Computed values

[PBE0@PBE] trigonal CdTe2Zn(11-20) surface (P3m1, No. 156), 4.4 Å film: theoretical band-gap energy = 3.90 eV
[DFT-PBE] SiO2 (Pna21), (010) surface, 7.1 Å film: theoretical band-gap energy = 3.59 eV; vs experiment: bulk SiO2 (phase not stated): band gap = 9.0 eV (300 K)
[PBE+D3(BJ)] trigonal S2SeZn3(11-20) surface (P3m1, No. 156), 3.9 Å film: theoretical band-gap energy = 2.73 eV
[DFT-PBEsol] orthorhombic Hg2STe2Zn(010) surface (Imm2, No. 44), 8.8 Å film: theoretical band-gap energy = 0.49 eV